formula  symmetry  case  functional  remark  result
GeLi2PbS3Se  Cm, No. 8  -  DFT (PBEsol)  doubtful  directional harmonic mean hole mass ⟨1/m_h*⟩⁻¹ 0.703 mₑ
silver(II) sulfate (AgSO4)  P-1, No. 2  (010) in-plane biaxial strain of -1.5%  TM  -  electronic density of states near the Fermi level (within about 0.4 eV) 0.322 states/eV per atom